1. CoFeNi6 [Fm-3m]: MEAM (force field) shear modulus (Hill average) 86.60 GPa, Young's modulus (Hill average) 225.3 GPa, elastic constant C11 260.4 GPa, elastic constant C12 152.8 GPa, elastic constant C44 119.2 GPa
2. Mg₂LuB₆ (magnesium lutetium boride) [Cmmm, #65]: DFT-PBEsol formation energy -0.3 eV/atom
3. Cr2PAs [P-6m2]: DFT-PBE formation energy -0.3 eV/atom
4. CsTiICl₂ [P4/mmm, #123], -2.25% uniaxial strain parallel to [100]: DFT-r2SCAN net magnetic moment 0.4 μB/atom